compound & space group & system & theory & remark & result \\
\hline
NbMoS4 & Cm & Ta substituting for Nb, 25% Ta & PBE+D3(BJ) & doubtful & DOS near E$_F$ (about ±0.4 eV) 0.432 states/eV per atom \\
Zr$_3$C$_2$ & No. 167 & (0001) surface, 10.7 Å film & r2SCAN & - & DOS near E$_F$ (about ±0.4 eV) 0.710 states/eV per atom \\
Ga$_2$CO & No. 156 & - & PBE & - & DOS near E$_F$ (about ±0.4 eV) 0.098 states/eV per atom \\
FeW$_3$ & No. 225 & - & SCAN & - & DOS near E$_F$ (about ±0.4 eV) 0.594 states/eV per atom; spin polarisation of the electronic states near the Fermi level 21.57 %; maximum local spin moment 2.333 μ_B \\
Mg4Ag5Cd & P4/mmm & In substituting for Mg (site 1 of 2), 25% In & AM05 & - & DOS near E$_F$ (about ±0.4 eV) 0.253 states/eV per atom \\
HfWCN & No. 156 & substitutional sulfur on the nitrogen site, 25% S & r2SCAN & - & DOS near E$_F$ (about ±0.4 eV) 0.339 states/eV per atom \\
hcp In & P63/mmc & V substituting for In, 1 in 36 & r2SCAN & - & DOS near E$_F$ (about ±0.4 eV) 0.506 states/eV per atom; spin polarisation of the electronic states near the Fermi level 7.46 %; net magnetic moment of the simulation cell (spin only) 3.623 μ_B; maximum local spin moment 3.179 μ_B \\
PtPdGeSi & No. 31 & substitutional gallium on the germanium site, 25% Ga & LDA & - & DOS near E$_F$ (about ±0.4 eV) 0.258 states/eV per atom \\
ordered GaSb$_{0.75}$As$_{0.25}$ & No. 215 & - & PBEsol & - & DOS near E$_F$ (about ±0.4 eV) 0.040 states/eV per atom; polycrystalline shear modulus in the Voigt-Reuss-Hill approximation 32.63 GPa; E$_{VRH}$ 81.69 GPa; excess enthalpy over a mechanical mixture of F-43m GaAs and F-43m GaSb 21.79 meV/atom; ν (Hill average) 0.252; empirically estimated Vickers hardness 4.927 GPa \\
RuNi$_2$AgAl$_4$ & No. 166 & substitutional silicon on the aluminum site (next to 1 Ag, 6 Al, 4 Ni and 3 Ru), 25% Si & PBEsol & - & DOS near E$_F$ (about ±0.4 eV) 0.355 states/eV per atom \\
MoN & P63/mmc & neutral O interstitial, 32-atom cell & PBE & - & DOS near E$_F$ (about ±0.4 eV) 0.417 states/eV per atom \\
ordered Ta$_{0.5}$Nb$_{0.5}$C & No. 187 & substitutional phosphorus on the carbon site, 5.56% P & PBE & - & DOS near E$_F$ (about ±0.4 eV) 0.420 states/eV per atom \\
A15 trivanadium silicide & - & substitutional arsenic on the silicon site, 25% As & PBE+SOC & doubtful & DOS near E$_F$ (about ±0.4 eV) 1.056 states/eV per atom \\
ordered W$_{0.5}$Mo$_{0.5}$N & No. 31 & substitutional oxygen on the nitrogen site (next to 5 Mo and 1 W), 6.25% O & PBEsol & - & DOS near E$_F$ (about ±0.4 eV) 0.425 states/eV per atom \\
Li4Na2HgPb & P4/mmm & - & RPBE & - & DOS near E$_F$ (about ±0.4 eV) 0.385 states/eV per atom \\
ThCr2Si2-type BaRh$_2$As$_2$ & - & - & PBEsol & - & DOS near E$_F$ (about ±0.4 eV) 0.625 states/eV per atom \\
zirconium sulfocarbide MAX phase & - & - & revPBE & - & DOS near E$_F$ (about ±0.4 eV) 0.212 states/eV per atom \\
W$_2$Mo$_2$SeTe$_7$ & No. 6 & neutral vacant tellurium site (site 5 of 7), 24-atom cell & rVV10 & - & DOS near E$_F$ (about ±0.4 eV) 0.420 states/eV per atom \\
Mg$_4$CoNi & No. 21 & - & RPBE & - & DOS near E$_F$ (about ±0.4 eV) 0.710 states/eV per atom; spin polarisation of the electronic states near the Fermi level -35.85 %; maximum local spin moment 0.980 μ_B \\
Mo$_6$SnS$_8$ Chevrel phase & - & substitutional selenium on the sulfur site (3-fold site), 6.25% Se & PBEsol & doubtful & DOS near E$_F$ (about ±0.4 eV) 0.471 states/eV per atom \\
Nb$_5$C$_2$N$_3$ & No. 187 & neutral vacant niobium site (next to 6 C), 40-atom cell & PBEsol & - & DOS near E$_F$ (about ±0.4 eV) 0.360 states/eV per atom \\
PtCuAsS2 & Cmc21 & Sb substituting for Pt, 1 in 6 & revPBE & - & DOS near E$_F$ (about ±0.4 eV) 0.222 states/eV per atom \\
B2 IrAl & No. 221 & neutral interstitial nitrogen atom, 32-atom cell & LDA & - & DOS near E$_F$ (about ±0.4 eV) 0.199 states/eV per atom \\
CrB4 & Pnnm & - & r2SCAN & - & DOS near E$_F$ (about ±0.4 eV) 0.108 states/eV per atom \\
MoSiC2 & P63mc & - & PBE & doubtful: the average over energy may be far from the value at the Fermi level itself, and can even change the other way & DOS near E$_F$ (about ±0.4 eV) 0.511 states/eV per atom \\
GaAlPN & No. 25 & neutral gallium-on-phosphorus antisite defect, 32-atom cell & PBEsol & - & DOS near E$_F$ (about ±0.4 eV) 0.154 states/eV per atom \\
trirubidium arsenide & No. 194 & substitutional silicon on the arsenic site, 1 in 6 & SCAN & doubtful & DOS near E$_F$ (about ±0.4 eV) 0.289 states/eV per atom \\
Zr$_6$Co$_4$GeSi$_5$ & No. 8 & - & MS2 & - & DOS near E$_F$ (about ±0.4 eV) 0.714 states/eV per atom \\
LaRu$_2$P$_2$ & No. 139 & neutral vacant phosphorus site, 25-atom cell & PBE & - & DOS near E$_F$ (about ±0.4 eV) 0.613 states/eV per atom \\
TiMoS$_4$ & No. 8 & - & rev-vdW-DF2 & - & DOS near E$_F$ (about ±0.4 eV) 0.300 states/eV per atom \\
PdCuP & P-62m & S substituting for P (9-fold site), 11.1% S & PBE & - & DOS near E$_F$ (about ±0.4 eV) 0.419 states/eV per atom \\
Sr$_4$Al$_3$GaGe$_4$ & No. 187 & - & PBEsol & - & DOS near E$_F$ (about ±0.4 eV) 0.407 states/eV per atom; ω$_{max}$(Γ) of the simulation cell 356.8 cm⁻¹ \\